compound	space group	system	method	remark	result
La3Ni2O6	I4/mmm	at 2 GPa	r2SCAN	-	volume strain ε_V -1.327 %
PdZn4	Immm	-	PBEsol	-	enthalpy of formation -0.25 eV per atom
Sr2NiO4	I4/mmm	FM ordering	PBEsol	-	near-Fermi-level density of states (DOS, window half-width ≈ 0.4 eV) 0.999 states/eV per atom; spin polarisation near the Fermi level -17.65 %; largest on-site spin moment 0.178 Bohr magnetons
CdGeTeO6	P312	-	r2SCAN	-	bulk modulus B 139 GPa
AuSn4InSb4	P2	at 4.5 gigapascals	r2SCAN	doubtful: the cell's symmetry or starting geometry may have kept it from a lower structure	average volume per atom 25.5 Å³/atom
Ru8Ga	I4/mmm	-	r2SCAN	-	density 11.80 g/cm³; average nearest-neighbor distance 2.603 Å; unit cell dimension a 8.076 Å; unit-cell parameter c 3.791 Å; mean distance between the ruthenium site and the 12 closest atoms 2.683 Å
thiourea phase V (CH4N2S)	-	-	r²SCAN+D3(BJ)	-	theoretical direct band gap 3.706 eV
AuAgC4P4	P2/c	-	HSE06	-	theoretical VBM–CBM gap 1.86 eV